GGA-PBEsol gives polar o-ZrO2 co-doped on the cation sublattice with Sc (9.38%) and V (9.38%) (mechanically free, single Zr26Sc3V3O64 SQS, monodomain, long axis as 1, polarization as 3, sign of P taken from the fluorite reference) (remark: not checked against measurements) a 31 component of the piezoelectric strain tensor d of -2.5 pm/V, a 32 component of the piezoelectric strain tensor d of -2.1 pm/V, a 15 component of the piezoelectric strain tensor d of -11.7 pm/V and a 24 component of the piezoelectric strain tensor d of 3.8 pm/V.

HSE predicts that polar orthorhombic (Pca21) Hf0.5Zr0.5O2 with Ge on 6.25% of the cation sites and uncompensated vacancies on 3.12% of the O sites (stress-free, one quasi-random Hf15Zr15Ge2O62 cell, single domain, axis 1 the long one and 3 along the polarization as counted from fluorite) (remark: not checked against measurements) has a 31 component of the piezoelectric strain tensor d of -4.9 pm/V, a 32 component of the piezoelectric strain tensor d of -2.4 pm/V, a 15 component of the piezoelectric strain tensor d of -5.5 pm/V and a 24 component of the piezoelectric strain tensor d of 5.9 pm/V.

LDA predicts that Yb-doped polar orthorhombic Hf0.5Zr0.5O2 (Pca2₁) with Yb on 12.5% of cation sites and charge-compensating vacancies on 3.12% of O sites (mechanically free, single Hf14Zr14Yb4O62 SQS, monodomain, long axis as 1, polarization as 3, sign of P taken from the fluorite reference) (remark: not checked against measurements) has a 31 component of the piezoelectric strain tensor d of 4.9 pm/V, a 32 component of the piezoelectric strain tensor d of -3.9 pm/V, a 15 component of the piezoelectric strain tensor d of 5.1 pm/V and a 24 component of the piezoelectric strain tensor d of 14.8 pm/V.

HSE predicts that Er-doped polar orthorhombic Hf0.5Zr0.5O2 (Pca2₁) with Er on 12.5% of cation sites and charge-compensating vacancies on 3.12% of O sites (mechanically free, single Hf14Zr14Er4O62 SQS, monodomain, long axis as 1, polarization as 3, sign of P taken from the fluorite reference) (remark: not checked against measurements) has a 31 component of the piezoelectric strain tensor d of 1.4 pm/V, a 32 component of the piezoelectric strain tensor d of -2.9 pm/V, a 15 component of the piezoelectric strain tensor d of 3.2 pm/V and a 24 component of the piezoelectric strain tensor d of 8.8 pm/V.